| Formula | Space group | System | Method | Bulk elastic modulus [GPa] |
|---|---|---|---|---|
| LuNi4B | P6/mmm, No. 191 | - | DFT-PBE | 165 |
| Ga4SiS4 | I-4, No. 82 | - | DFT-r2SCAN | 46 |
| Ti3Sn | Cmcm | - | DFT-r2SCAN | 117 |
| NbCrB4 | P6/mmm, No. 191 | without spin polarization | DFT-r2SCAN | 300 |
| TlAgTe | P213, No. 198 | - | r2SCAN+rVV10 | 32 |
| Na3Ti6NbO16 | P21/m, No. 11 | - | r2SCAN+rVV10 | 59 |
| Li3Be2B4 | C2/m, No. 12 | - | DFT-PBE | 66 |
| LiTiIn2 | P4/mmm, No. 123 | - | DFT-r2SCAN | 64 |
| NaCdF3 | Pnma, No. 62 | - | DFT-r2SCAN | 60 |
| TaW2 | Fmmm | - | DFT-r2SCAN | 279 |
| Ag2CdBr4 | I-4, No. 82 | - | r2SCAN+rVV10 | 20 |
| Mg5N2TeBr2 | I4/mmm | - | r2SCAN+rVV10 | 38 |
| TaNiSi | Pnma | - | DFT-r2SCAN | 238 |
| Mg3Au2Hg | P4/mmm, No. 123 | - | DFT-r2SCAN | 76 |
| diruthenium phosphide (Ru2P) | Pnma, No. 62 | - | DFT-PBE | 240 |
| BaIrSbF | P4/mmm, No. 123 | - | DFT-r2SCAN | 71 |